Computed values

At the HSE06 level, CdBaPF in P4/nmm (remark: or more) shows a HSE06 hole effective mass along the heaviest direction of 50 m_0.